compound & space group & case & method & result & experiment \\
\hline
H$_{5}$NBr$_{2}$ & Imm2 & - & PBEsol+D3(BJ) & calculated band gap 4.87 eV & - \\
Cs$_{2}$VF$_{4}$ & I4/mmm & - & SCAN+rVV10 & net magnetic moment 0.00 μB per atom & - \\
AgCuHgGeSe$_{4}$ & I$\bar{4}$ & - & r2SCAN meta-GGA & lowest optical phonon at the zone centre (negative if imaginary) 24.28 cm⁻¹; mean lattice thermal conductivity at 300 K 0.781 W/(m K); lattice thermal conductivity along the c axis at 300 K 0.696 W/(m K); mean lattice thermal conductivity at 300 K with a single isotope of each element 0.786 W/(m K) & - \\
1T-vanadium disulfide & - & +1.2% axial strain in the [11$\bar{2}$0] direction & r2SCAN+D3(BJ) & mean transverse strain -0.283 % & - \\
Ti3MoCo2 & Fmm2 & - & optB88-vdW & density of states within about 0.2 eV of the Fermi level 1.288 states/eV per atom & - \\
MoAl & P4/mmm & - & r2SCAN meta-GGA & lowest optical phonon at the zone centre (negative if imaginary) 205.0 cm⁻¹ & - \\
Na$_{2}$ZrCl$_{6}$ (sodium hexachlorozirconate) & R$\bar{3}$ & - & PET-OMAD-S+D3(BJ) (machine-learned potential) & formation energy -1.94 eV per atom & Na2ZrCl6 (P-3m1): formation enthalpy = -1835 kJ/mol (298 K) \\
Ga$_{3}$AlPAs$_{3}$ & R3m & external pressure of 4 GPa & GFN1-xTB (tight binding) & lowest optical phonon at the zone centre (negative if imaginary) 36.19 cm⁻¹ & - \\
TiNb$_{2}$CN$_{2}$ & Cm & - & HSE06 hybrid DFT & calculated band gap 0.00 eV & - \\
AgAl$_{2}$AsSe$_{2}$ & I$\bar{4}$m2 & - & r2SCAN meta-GGA & lowest optical phonon at the zone centre (negative if imaginary) 41.19 cm⁻¹; mean electronic relative permittivity 6.702; long-wavelength refractive index (mean over directions) 2.589 & - \\
Na$_{2}$LaInTe$_{4}$ & P2/m & - & r2SCAN meta-GGA & volume 32.9 Å³ per atom & - \\
B$_{6}$P$_{2}$AsSb$_{3}$ & P3m1 & (10$\bar{1}$0) in-plane biaxial strain of -1.6% & PET-MAD-S 1.6 (machine-learned potential) & energy relative to the unstrained cell 7.967 meV/atom; mean in-plane stress, positive in tension -5.483 GPa & - \\
Ba2HfZrO6 & Fm-3m & -1% biaxial strain in the (001) plane & DFT (PBEsol) & lowest optical phonon at the zone centre (negative if imaginary) -84.38 cm⁻¹ & - \\
GeSn6C & P3m1 & - & HSE03 & density of states within about 0.2 eV of the Fermi level 0.237 states/eV per atom & - \\
YPd$_{2}$Al & P6$_{3}$/mmc & +1.12% [11$\bar{2}$0]/[1$\bar{1}$00] shear strain & PET-OMAD-S (machine-learned potential) & lowest optical phonon at the zone centre (negative if imaginary) 77.64 cm⁻¹ & - \\
K$_{3}$Sc$_{2}$AlSb$_{3}$H$_{3}$ & R3 & constrained to the Rb$_{3}$Sc$_{2}$AlSb$_{3}$H$_{3}$ lattice & r2SCAN meta-GGA & static dielectric constant 11.1 & - \\